DFT results

orthorhombic intermetallic Sc₂Co₃Ga₄ (Fmmm) / r2SCAN meta-GGA / G-modulus: 46.2 GPa / tensile modulus: 122 GPa / Poisson's ratio ν: 0.32 / crystal density: 6.74 g cm⁻³ / bulk modulus: 115 GPa / universal anisotropic index: 3.8
orthorhombic intermetallic La₂Ni₄Ga₅ (Fmmm) / r2SCAN meta-GGA / G-modulus: 50.5 GPa / tensile modulus: 131 GPa / Poisson's ratio ν: 0.29 / crystal density: 7.58 g cm⁻³ / bulk modulus: 105 GPa / universal anisotropic index: 0.33
Pd6InAl (P4/mmm) / r2SCAN meta-GGA / G-modulus: 42.8 GPa / tensile modulus: 118 GPa / Poisson's ratio ν: 0.38 / crystal density: 10.6 g cm⁻³ / bulk modulus: 170 GPa / universal anisotropic index: 3.1
orthorhombic K₂CrOF₅ (Cmcm) / r2SCAN+U / G-modulus: 10.3 GPa / tensile modulus: 26.8 GPa / Poisson's ratio ν: 0.31 / crystal density: 2.97 g cm⁻³ / bulk modulus: 22.7 GPa / universal anisotropic index: 0.23
MnFeP2 (Pmn21) / r2SCAN meta-GGA / G-modulus: 105 GPa / tensile modulus: 232 GPa / Poisson's ratio ν: 0.10 / crystal density: 5.91 g cm⁻³ / bulk modulus: 94.4 GPa / universal anisotropic index: 0.31
orthorhombic intermetallic ZrRuIrZn (Pmmm) / r2SCAN meta-GGA / G-modulus: 74.9 GPa / tensile modulus: 200 GPa / Poisson's ratio ν: 0.34 / crystal density: 12.2 g cm⁻³ / bulk modulus: 206 GPa / universal anisotropic index: 1.2
orthorhombic nickel disilicide (Cmce) / r2SCAN meta-GGA / G-modulus: 83.5 GPa / tensile modulus: 214 GPa / Poisson's ratio ν: 0.28 / crystal density: 5.03 g cm⁻³ / bulk modulus: 165 GPa / universal anisotropic index: 0.08 [expt.: NiSi2 (Fm-3m): density 4.8 g/cm³ (300 K)]
tetragonal magnesium mercury tin phosphide (MgHgSn₂P₄) (I4̄) / r2SCAN+rVV10 / G-modulus: 30.1 GPa / tensile modulus: 78.5 GPa / Poisson's ratio ν: 0.30 / crystal density: 4.88 g cm⁻³ / bulk modulus: 66.5 GPa / universal anisotropic index: 0.79